Calculated properties

Compound	Symmetry	Theory	Result
AlGaSe2	P-6m2, hexagonal	r2SCAN+D3(BJ)	computed minimum direct band gap 1.869 eV
PtAgMo	Cmmm, orthorhombic	HSE	average DOS within approximately ±0.2 eV of the Fermi level 0.564 states/eV per atom; arithmetic mean of the Voigt and Reuss shear moduli 74.87 GPa; modulus of elasticity (Hill average) 199.0 GPa; isotropic Poisson ratio (VRH) 0.329; polycrystalline longitudinal elastic wave velocity v_l 4.575 km/s; polycrystalline transverse sound velocity 2.309 km/s
Al2STe2	Imm2, orthorhombic	GGA-PBEsol	bulk modulus K 25 GPa
Ru5RhAl6	Cmmm	r²SCAN	lattice constant a 4.213 Å; b lattice parameter 12.64 Å; unit-cell parameter c 5.969 Å; density 8.045 g/cc; average nearest-neighbor distance 2.576 Å